DFT results

formula; space group; theory; result
NiPt; Pmmn; r²SCAN; "modulus of rigidity 76.0 GPa; E 205 GPa; transverse contraction ratio 0.35; ρ 15.9 g/cm3; bulk modulus under hydrostatic loading 230 GPa; universal anisotropic index 0.63"
Ti2V3C4; C2/m; r²SCAN; "3d-projected local density of states at the Fermi level per eV per titanium atom 0.58; 3d-projected local density of states at the Fermi level per eV per vanadium atom 0.73; 2p-projected local density of states at the Fermi level per eV per carbon atom 0.086"